DFT results

Calculations on a Pbcn HfO2 (011) slab in vacuum (5 cation layers) (indices based on a 4.9 × 5.7 × 5.2 Å unit cell, bare surfaces) with HSE06 on r2SCAN+rVV10 geometries (remark: this method missed its lab check; it may have no barrier to the lower form; only metastable; the k-mesh can miss a band edge) yield an E_vac − E_VBM(bulk) averaged over both surfaces of 7.57 eV.
Calculations on an m-Hf0.5Zr0.5O2 (111) slab in vacuum (P21/c, 5 cation layers) (layered Hf/Zr ordering, 1 adsorbed NH3 per face, 49 Å² surface cell) with r2SCAN+rVV10 (remark: not checked against measurements; sensitive to the arrangement of H; the k-mesh can miss a band edge) yield an ionization energy averaged over both surfaces of 6.01 eV, an electron affinity χ (two-surface average) of 1.67 eV and a calculated E_gap (counting any surface states) of 4.3 eV.
With one-shot HSE06 on r2SCAN+rVV10 orbitals and geometries, we obtain for an unsupported (011) nanosheet comprising 8 cationic layers of antipolar Pbca-ZrO2 (indices for (a, b, c) = (10.1, 5.3, 5.1) Å, 6 H2O(ads) per 74 Å² on each side) (remark: this method missed its lab check; sensitive to the arrangement of H; the k-mesh can miss a band edge) an E_vac − E_VBM(bulk) averaged over both surfaces of 6.75 eV.